HSE06@PBE run on rhombohedral TaNbMo2O11 (space group R3m, #160), two-dimensional crystal, 1 layer thick finished: calculated smallest direct gap = 4.282 eV
MACE-MPA-0 (machine-learned potential) run on PdAuSn8 (space group C222) finished: volume = 25.4 Å³/atom
DFT (LDA) run on monoclinic In2SSe2 (space group Cm, #8) finished: mean electron mass = 0.28 m_e
DFT-PBE run on orthorhombic V2TaNbO8 (space group C222, #21) finished: volume = 12.5 Å³/atom